DFT results

With DFT-HSE06, we obtain for Ga5N2As2Sb (R3m) (remark: doubtful: it includes the strain energy of another functional's geometry) a heat of formation of -0.02 eV atom⁻¹. Calculations on tin arsenide (SnAs) (C2/m) with MACE-MPA-0+D3(BJ) (machine-learned potential) yield a heat of formation of -0.03 eV atom⁻¹. Calculations on Mo1 Nb1 Rh1 Ta1 (F-43m) with RPA@r2SCAN yield a heat of formation of -0.26 eV atom⁻¹. Calculations on P2 Si2 Ta1 Ti1 (P4mm) with DFT-r2SCAN yield a heat of formation of -0.70 eV atom⁻¹. With vdW-DF-C09, we obtain for Al3 Au1 Pd2 (P4/mmm) a heat of formation of -0.71 eV atom⁻¹. With DFT-HSE06, we obtain for InAl4N4Sb (R3m) (remark: doubtful: it includes the strain energy of another functional's geometry) a heat of formation of -0.80 eV atom⁻¹. With vdW-DF-cx, we obtain for In7 Sb2 (P-31m) a heat of formation of 0.04 eV atom⁻¹. Calculations on Pb2 Se6 Sn3 Zn1 (C2/m) with rSCAN (remark: doubtful: it includes the strain energy of another functional's geometry) yield a heat of formation of -0.51 eV atom⁻¹. With DFT-r2SCAN, we obtain for AIS (AgInS2) (P3m1) a heat of formation of -0.55 eV atom⁻¹. Calculations on Ag5 In1 (P-62m) with PET-OMAD-S (machine-learned potential) yield a heat of formation of -0.04 eV atom⁻¹. Calculations on Ag2 Be1 Se4 Si1 (I-4) with DFT-PBEsol yield a heat of formation of -0.37 eV atom⁻¹. Calculations on Mo3 Ti1 (P4/mmm) with AM05 yield a heat of formation of -0.11 eV atom⁻¹.